Calculated properties

Calculations on tetragonal Cu₃NbS₄ (I4̄2m) with DFT-r2SCAN yield a net magnetic moment μ of 0.00 μ_B/atom.
Calculations on K2Sn2O3 (I213) with r2SCAN+rVV10 yield a net magnetic moment μ of 0.00 μ_B/atom.